At the harmonic transition-state theory on r2SCAN+rVV10//rev-vdW-DF2 level, the reaction Si2Cl6* → SiCl2SiCl3* + Cl* on Ni-terminated δ-Ni2Si(100) (axes b < a < c) precovered with 1.9 PF3 per nm² (1.05 nm² cell) (remark: the same calculation in rev-vdW-DF2 missed its lab check on clean surfaces' barriers; may be too fast, as any rise to the separated fragments isn't counted) shows a 200 °C forward rate constant, log10(k/s⁻¹) of 8.2, a 300 °C forward rate constant, log10(k/s⁻¹) of 8.9 and a 400 °C forward rate constant, log10(k/s⁻¹) of 9.4.
At the PBEsol + harmonic transition-state theory on rescaled r2SCAN geometries and vibrations level, Arᵢ migration in cubic AuAl₂ in Fm3̄m, #225 (pathway passes through substitutional Ar on the Al site, with the Al atom kicked out) (remark: not checked against measurements; one saddle of the network is mostly a move of host atoms, with an assumed prefactor; most of the impurity would be trapped at vacancies, so a measured diffusivity would be lower) shows a base-10 logarithm of the diffusivity D (m²/s) at 100 °C of -14.0, a base-10 logarithm of the diffusivity D (m²/s) at 400 °C of -10.0, a base-10 logarithm of the diffusivity D (m²/s) at 800 °C of -8.1, an activation energy for diffusion from the Arrhenius slope at 400 °C of 0.67 eV and a log₁₀ of the diffusivity prefactor in m²/s at 400 °C of -5.0.
At the r2SCAN meta-GGA level, the Ca–Ti complex (Ca_Hf–Ti_Hf) in monoclinic HfO₂ in P2₁/c, #14 (charge state -2) shows a net atomic charge from Bader analysis for one O atom 4.2 Å from the center of the defect of -1.35 e and a net atomic charge from Bader analysis for one Hf atom 4.2 Å from the center of the defect of 2.62 e.
At the DFT (PBEsol) level, the band of the N-H stretch of hydrogen-bonded NH2 bonded to Hf and Si (one mode per cell) at the reacting site before the step N-HfCl(NH2)2* + NH3 → N-Hf(NH2)3* + HCl (earlier: HfCl4 binds at N-H and loses Cl as HCl, then NH3 replaces the grafted group's Cl with NH2, releasing HCl (twice)) on (0001)-oriented β-Si₃N₄ with 6.0 NH₂ and 6.0 NH surface species per nm² (supercell cross-section 1.5 nm²) shows a mean bond distance of the stretching bonds of 1.056 Å.
According to r2SCAN meta-GGA, the B–N complex (B_Al–Nᵢ) in wurtzite AlN (charge state +3, Cs symmetry) (remark: the structure may be metastable in r2SCAN) has a nitrogen–nitrogen bond distance (shortest in the defect centre) of 1.296 Å, a mean B–N distance (defect B to 3 N neighbours) of 1.460 Å and a total spin moment m_spin of 0 Bohr magnetons.
At the DD-PBE0 on HSE06 geometries level, the Ca–Ge complex (Ca_Ga–Ge_Ga) in beta-Ga₂O₃ in C2/m, #12 (charge +1, spin 1/2, on the Ga site with 4 O at a mean 1.84 Å and the Ga site with 6 O at a mean 2.00 Å, about C1 symmetry, nucleus: Ca with 6 O at 2.18 to 2.31 Å, part of the defect, 2.31 Å from the atom with the most spin) (remark: the isotropic part lacks core polarization) shows an A_iso(⁴³Ca) of 2.27 MHz and an anisotropic ⁴³Ca hyperfine constant b (A∥ = a + 2b) of -0.38 MHz.
According to LAK on r2SCAN geometries, an O atom (bonded to 3 Ga at 1.84 to 2.06 Å) in amorphous Ga-Zn oxide (Ga:Zn = 5:1) (defect-free, quenched sample 3) (remark: such values missed their lab check; a learned potential made the glass) has a ¹⁷O NMR quadrupolar coupling parameter C_Q of 4.68 MHz.
At the r2SCAN+rVV10//rev-vdW-DF2 level, Ir(Me-amd)(CO)₂* → Ir(CH₃NC(CH₃)NCH₂)(CO)₂* + H* over Ir(111) at 5.6 preadsorbed NH per nm² (1.61 nm² cell, Me-amd: N,N'-dimethylacetamidinate) (remark: the same calculation in rev-vdW-DF2 missed its lab check on clean surfaces' barriers; the layer has a lower arrangement that the search missed; the layer rearranges into a higher form than its reference, and a lower one may exist; the search may have missed a lower arrangement of the layer) shows an E_a from the adsorbed reactant of 0.88 eV, an energy of the activated complex relative to the reactant in the gas phase of -2.25 eV and a change in transition-state energy from the clean surface, with both energies relative to the gas of 1.31 eV.
At the PBE0-D3(BJ)//ωB97X-D3(BJ) level, the loss of NiPr₂ from MoCl₅(NiPr₂) to give MoCl₅ in the gas phase (remark: not checked against measurements) shows a ΔE_diss(0 K) of 1.09 eV.
At the r2SCAN meta-GGA level, Mg on Ga's site next to Si on Ga's site in zinc-blende GaP in F-43m (charge 0, Cs symmetry, local vibrational mode: the highest of 4 found about its light atoms, mainly a stretch of P-Si) shows a fraction of the mode's kinetic energy localized on the defect's Si atom of 0.57, a fractional contribution to the mode kinetic energy from a P neighbour 2.24 Å away from the Si of the defect of 0.30, a fractional contribution to the mode kinetic energy from a P neighbour 2.28 Å away from the Si of the defect of 0.07 and a tilt of the defect Si atom's oscillation direction away from ⟨111⟩ of 11 degrees.
At the rev-vdW-DF2 level, outward F diffusion at NiSi(010) (Ni/Si termination) (axes b < a < c, 1.7 F atoms/nm², from its most stable site up to 2.15 Å deep to that on the surface) (remark: not checked against measurements; metastable, as a structure with a displaced host atom lies lower; the saddle leads to a state with a displaced host atom; not the effective barrier, as the route passes a lower minimum that would trap the atom) shows an energy of the saddle point relative to the starting site, without zero-point energy of 0.02 eV.
According to DD-PBE0 on HSE06 geometries, a Re substitutional on Si in 4H-SiC (4H polytype, charge +2, spin 1/2, on the quasi-cubic site of Si, about C1 symmetry, nucleus: Si with 4 C at 1.87 to 1.94 Å, 3.18 Å from the atom with the most spin) has a local spin population from Voronoi analysis of 0.015 electrons.